formula	space group	system	theory	Voronoi spin population of the atom [electrons]
diamond cubic Si	Fd-3m	C on Si's site next to interstitial Co, charge 0, spin 1/2, about C2v symmetry, nucleus: Si with 4 Si at 2.35 to 2.36 Å, 4.56 Å from the atom with the most spin, mean of 4 alike	DD-PBE0 on HSE06 geometries	0.010